First-principles data

Q: What does rev-vdW-DF2//r2SCAN+rVV10 give for CHF3 on α-quartz SiO2(0001) with 9.7 geminal silanols per nm² (associative (non-dissociative) adsorption at 0.70 nm⁻²) (remark: the same calculation in r2SCAN+rVV10 missed its lab check)?
A: The adsorption energy (negative if bound) is -0.20 eV.

Q: What does RPBE-D3//r2SCAN+rVV10 give for EtSH adsorbed on bare monoclinic HfO2(-111) (associative (non-dissociative) adsorption at 0.76 nm⁻²) (remark: not checked against measurements; at best metastable, as a reacted form is lower in r2SCAN+rVV10)?
A: The adsorption energy (negative if bound) is -1.00 eV.